DFT (r2SCAN) gives an O atom (bonded to 2 In, 1 Ga and 1 Zn; 3.98 Å from the defect) at an O vacancy (charge +2; the missing O was bonded to 3 In and 1 Ga; nearest metals Ga at 2.1 Å, In at 2.4 Å, In at 2.4 Å, In at 2.6 Å and In at 3.1 Å) in reduced-density amorphous InGaZnO4 (ρ = 5.53 g cm⁻³) (remark: not checked against measurements; a learned potential made the glass; without the cell's charged background, about 0.2 eV higher per unit of positive charge; with the core hole its sign may differ) an initial-state O 1s binding-energy shift (relative to its element's mean in the defect-free film) of 0.21 eV and an initial-state O 1s binding-energy shift (relative to the same atom without the defect) of -0.12 eV.